Calculated properties

formula; symmetry; theory; G-modulus [GPa]; Young modulus [GPa]; observed
InAl₂Sb₃; P6₃mc, #186; r2SCAN+rVV10; 28; 72; -
Zr5CTe3; C2/m; DFT (r2SCAN); 40; 102; -
Cu₅ZnGa₂; Pmm2, #25; DFT (r2SCAN); 52; 139; -
Sc₁₈GeTe₂₈; R3, #146; r2SCAN+rVV10; 22; 54; -
boron nitride; R3m, #160; r2SCAN+rVV10; 406; 906; "BN (cubic, F-43m): shear modulus = 405 GPa (polycrystal, 298 K, binderless sintered, grain size 2-12 um); BN (hexagonal, P63/mmc): Young's modulus = 84 GPa (ceramic)"
Lu₃Ta₁₂NbO₃₆; Pm, #6; DFT (r2SCAN); 80; 202; -
Pd4Pt4BiS; I4/mmm; DFT (r2SCAN); 31; 82; -
Cu₂B₂O₃I₂; C2, #5; DFT (r2SCAN); 14; 34; -
ordered Sc₀.₂₅Al₀.₇₅N; Cm, #8; DFT (r2SCAN); 90; 233; -
KInTe₂; I4/mcm, #140; r2SCAN+rVV10; 14; 34.5; -
NaGaTe₂; I-42d, #122; DFT (r2SCAN); 7; 19; -
TiTaB₃; Cmcm, #63; DFT (PBEsol); 245; 570; -
NaYP₂S₆; P-1, #2; DFT (r2SCAN); 17; 42; -
neodymium tantalate; P2/c, #13; DFT (PBEsol); 70; 184; -
Ba₈Co₅Ge₇O₂₈; P1, #1; r2SCAN+U; 33; 88; -
LaNi₄Ga; Cmmm, #65; DFT (r2SCAN); 59; 155; -
calcium hafnate; Im-3, #204; DFT (r2SCAN); 96; 244; -
nickel orthotitanate; Fd-3m, #227; r2SCAN+U; 75; 199; -
SmRh₂Ge₂; I4/mmm, #139; DFT (r2SCAN); 73; 188; -
Ho₂ScRu₂Si₃; Cmcm, #63; DFT (PBEsol); 70; 176; -
Mn₅Rh₄Au₄Sn; Pmmn, #59; DFT (r2SCAN); 51; 138; -
AgCu₂SbTe₄; I-42m, #121; r2SCAN+rVV10; 18; 47; -
NbV₇S₁₄; P-3, #147; DFT (r2SCAN); 38; 94; -
LiNiCuZnSb₂; P4/nmm, #129; r2SCAN+rVV10; 33; 86; -